Simulation summary

compound, symmetry, system, method, remark, result, measured
SiGe5N8, Cc, "neutral vacancy on the Ge sublattice (site 3 of 5), 28-atom supercell", r²SCAN, -, net spin moment of the cell 4 μB; largest spin moment on one atom 0.706 μB, -
luzonite AlGa3As4, -, -, r²SCAN, -, formation energy -0.50 eV/atom, -
TiNbN2, I4_1/amd, "S-for-N substitution, x_S = 25%", optB86b-vdW, -, density of states within about 0.4 eV of the Fermi level 0.457 states/eV per atom, -
PdGa5, I4/mcm, "In-for-Pd substitution, 1/4 substitution", PW91, doubtful: it includes the strain energy of another functional's geometry, substitution energy 2.54 eV, -
LaCuO2, -, "slab model of the (11-20) surface, t ≈ 8 Å, outermost La atoms replaced with Al", PBE, -, mean distance to the nearest neighbour 1.928 Å; height between the outermost atoms 4.922 Å; distance from a replaced site to the nearest atom of the rest of the film 1.812 Å, -
PbSnO2 (11-20) surface, R3m, 7.6 Å slab, HSE06@PBE, -, electron affinity 3.12 eV, -
SrAs2O6, P-31m, "(11-20) surface, 4.9 Å film", PBEsol, -, electron affinity 3.39 eV, -
O'3-NaNiO2, C2/m, "(100) surface, 10.1 Å film", HSE06, -, magnetic moment 0.25 μB/atom, -
TaIrCo2, P4/mmm, -, PBE, doubtful: it includes the strain energy of another functional's geometry, formation energy -0.37 eV/atom, -
Mg5ZnO6, Cmmm, "neutral Mg vacancy (site 1 of 3), 24-atom cell", PBEsol, -, mean outward shift of the defect site's first shell of neighbours 0.124 Å; largest shift of a host atom 0.229 Å, -
NiCuAl (110) surface, I4mm, 8.2 Å slab, LDA, doubtful: it includes the strain energy of another functional's geometry, surface energy 1.99 J/m2, -
TiCoNiAl, P4mm, "W substituting for Ti, 25% W", optB88-vdW, -, density of states within about 0.4 eV of the Fermi level 0.811 states/eV per atom, -
hcp Sr, P63/mmc, "(10-10) surface, 10.9 Å film", PBEsol, -, work function 2.58 eV, "Sr (phase not stated): work function = 2.59 eV (polycrystal, less well substantiated, thermionic)"
Li5Sn2, R-3m, -, PBE+D3(BJ), -, density of states within about 0.4 eV of the Fermi level 0.162 states/eV per atom, -
Cd2SeTe, R3m, "neutral antisite Se on the Te sublattice, -1.2% equibiaxial strain in (0001) ∥ cubic {111}, supercell size: 28 atoms, pure elemental reservoirs", AM05, doubtful: it includes the strain energy of another functional's geometry, formation energy -0.30 eV, -
α-quartz-type BeF2 (0001) surface, -, 8.7 Å slab, r2SCAN+rVV10, -, ionization potential 10.16 eV, -